Computed values

Ge(111), with one H on each top Ge atom, etch step Cl2(g) → Cl (on a further Ge) + Cl (on a further Ge), with the surface's Ge-Ge and Ge-Ge parted, and Ge-H formed (the first reaction of Cl2 near the Ge-Ge back bond of (*Ge)GeCl3; once the site has reacted with 2 HCl), 1.25 nm² cell by transition-state theory on RPBE//r2SCAN+rVV10 (remark: r2SCAN+rVV10 missed its lab check on barriers; another bond may react more easily) => log10 of the rate of crossing the barrier in s⁻¹ (from the gas at 1 Torr, per free site, 25 °C) -11.4, log10 of the rate of crossing the barrier in s⁻¹ (from the gas at 1 Torr, per free site, 250 °C) -5.2, log10 of the rate of crossing the barrier in s⁻¹ (from the gas at 1 Torr, per free site, 600 °C) -1.7
α-cristobalite SiO2(101) with 4.9 single silanols per nm², reaction O-AlMe(OiPr)* + N2H4 → O-Al(OiPr)(NHNH2)* + CH4 (co-reactant's ligand exchange; following O-H* + AlMe2(OiPr) → O-AlMe(OiPr)* + CH4; the grafted Al is bonded to one O and one OH of the surface), 1.63 nm² cell by transition-state theory on RPBE//r2SCAN+rVV10 (remark: r2SCAN+rVV10 missed its lab check on barriers) => log10 of the rate of crossing the barrier in s⁻¹ (from the gas at 1 Torr, per free site, 100 °C) -11.0, log10 of the rate of crossing the barrier in s⁻¹ (from the gas at 1 Torr, per free site, 200 °C) -8.4, log10 of the rate of crossing the barrier in s⁻¹ (from the gas at 1 Torr, per free site, 300 °C) -6.7, log10 of the rate of crossing the barrier in s⁻¹ (from the gas at 1 Torr, per free site, 400 °C) -5.5, log10 of the rate constant of crossing the barrier in s⁻¹ (from the adsorbed state, 100 °C) -4.4, log10 of the rate constant of crossing the barrier in s⁻¹ (from the adsorbed state, 200 °C) -0.8